La4 Mg1 Zn1 in P4/mmm, neutral Mg_Zn, supercell of 24 atoms / r2SCAN+SOC / near-Fermi-level density of states (DOS, window half-width ≈ 0.4 eV) 1.139 states/eV per atom
Al1 Mg4 Pt5 in P4/mmm, Zn_Al, 1 out of 4 / r²SCAN / near-Fermi-level density of states (DOS, window half-width ≈ 0.4 eV) 0.230 states/eV per atom
As4 Au1 Ca2 Pd3 in P-4m2, neutral Va_As (site 2 of 3), supercell of 40 atoms / GGA-PBEsol (remark: doubtful: it relaxed to a cell whose proportions differ from the given one's by over 8%) / near-Fermi-level density of states (DOS, window half-width ≈ 0.4 eV) 0.421 states/eV per atom
Ti2AlC MAX phase in P63/mmc, Au substituting for Ti, 1 in 16 / r2SCAN+rVV10 / near-Fermi-level density of states (DOS, window half-width ≈ 0.4 eV) 0.462 states/eV per atom
Ge3 Si3 Ti10 in P-62m, Al_Si, 1 out of 6 / HSE / near-Fermi-level density of states (DOS, window half-width ≈ 0.4 eV) 0.423 states/eV per atom
Al5 Ca2 Sn1 Sr3 in P-6m2 / LAK / near-Fermi-level density of states (DOS, window half-width ≈ 0.4 eV) 0.366 states/eV per atom
Co2 Fe6 Ni1 Pd3 in P4mm, Cr_Fe (site 3 of 6), 16.7% Cr doping / GGA-PBEsol / near-Fermi-level density of states (DOS, window half-width ≈ 0.4 eV) 0.958 states/eV per atom / spin polarisation in the vicinity of the Fermi level -36.24 % / M_tot per cell 17.72 μB / highest spin magnetic moment among all atomic sites 2.870 μB
Ti4InSiC2 in P-6m2 / HSE03+SOC / near-Fermi-level density of states (DOS, window half-width ≈ 0.4 eV) 0.322 states/eV per atom